formula & functional & remark & result \\
\hline
Nb₂B₃(010) (Cmcm) contact to CdS(110) (F-43m) & r2SCAN+rVV10 with HSE06 band edges & this method failed a lab check: a barrier's change between two metals on one substrate & n-type Schottky barrier height 0.0268 eV; p-type Schottky barrier height 2.08 eV \\
ZrGe/SiGe(110) Schottky contact & r2SCAN with HSE06 band edges & - & n-type Schottky barrier height 0.584 eV; p-type Schottky barrier height 0.451 eV \\
Pd(110) (Fm-3m) contact to Pb₃O₄(100) (Pbam) & r2SCAN+rVV10 with HSE06 band edges & this method failed a lab check: a barrier's change between two metals on one substrate & n-type Schottky barrier height 0.259 eV; p-type Schottky barrier height 1.48 eV \\
Gd₂BiO₂(001) (I4/mmm) contact to CdTe(110) (F-43m) & r2SCAN+rVV10 with HSE06 band edges & this method failed a lab check: a barrier's change between two metals on one substrate; 4f levels left out & n-type Schottky barrier height 0.651 eV; p-type Schottky barrier height 0.640 eV \\
Al(110) contact to monolayer arsenene & r2SCAN+rVV10 with HSE06 band edges & this method failed a lab check: a barrier's change between two contacts, against spectra & n-type Schottky barrier height 0.623 eV; p-type Schottky barrier height 1.48 eV \\
P-62m TaN(10-10) on C2/m As2Te3(100) & r2SCAN+rVV10 with HSE06 band edges & this method failed a lab check: a barrier's change between two metals on one substrate & n-type Schottky barrier height 0.0457 eV; p-type Schottky barrier height 0.619 eV \\
Ti(10-10) (P6₃/mmc) contact to MgTe(10-10) (P6₃mc) & r2SCAN+rVV10 with HSE06 band edges & this method failed a lab check: a barrier's change between two metals on one substrate & n-type Schottky barrier height 0.814 eV; p-type Schottky barrier height 2.30 eV \\
YCu₅(0001) (P6/mmm) contact to CaF₂(111) (Fm-3m) & r2SCAN+rVV10 with HSE06 band edges & this method failed a lab check: a barrier's change between two metals on one substrate & n-type Schottky barrier height 3.45 eV; p-type Schottky barrier height 6.04 eV \\
Au(111) (Fm-3m) contact to NaInS₂(10-14) (R-3m) & r2SCAN+rVV10 with HSE06 band edges & this method failed a lab check: a barrier's change between two metals on one substrate & n-type Schottky barrier height 0.930 eV; p-type Schottky barrier height 1.87 eV \\
RuB₂(100) (Pmmn) contact to BN(0001) (P6₃/mmc) & r2SCAN+rVV10 with HSE06 band edges & this method failed a lab check: a barrier's change between two metals on one substrate & n-type Schottky barrier height 3.26 eV; p-type Schottky barrier height 2.25 eV \\
P4/nmm InBi(001) on F-43m SiC(100) & r2SCAN+rVV10 with HSE06 band edges & this method failed a lab check: a barrier's change between two metals on one substrate & n-type Schottky barrier height 0.833 eV; p-type Schottky barrier height 1.39 eV \\
K/ZnTe(110) Schottky contact & r2SCAN with HSE06 band edges & this method failed a lab check: a barrier's change between two contacts on one III–V crystal; this method failed a lab check: a barrier's change between two nitrides or other such compounds on Si or Ge & n-type Schottky barrier height 1.54 eV; p-type Schottky barrier height 0.423 eV \\
Fm-3m Cu(110) on P-4m2 InGaP2(100) [zincblende (110)], fit 2 & r2SCAN+rVV10 with HSE06 band edges & this method failed a lab check: a barrier's change between two metals on one substrate & n-type Schottky barrier height 1.01 eV; p-type Schottky barrier height 0.769 eV \\
Nb₂Se(100) (C2/m) contact to BaSnO₃(110) (Pm-3m) & r2SCAN+rVV10 with HSE06 band edges & this method failed a lab check: a barrier's change between two metals on one substrate & n-type Schottky barrier height -0.726 eV; p-type Schottky barrier height 3.31 eV \\
Pnma ZrGe(001) on P63/mmc MoTe2(0001) & r2SCAN+rVV10 with HSE06 band edges & this method failed a lab check: a barrier's change between two metals on one substrate & n-type Schottky barrier height 0.291 eV; p-type Schottky barrier height 0.917 eV \\
Rh(001) deposited on β-gallia-structured Al₂O₃(100) & r2SCAN+rVV10 with HSE06 band edges & - & n-type Schottky barrier height 2.92 eV \\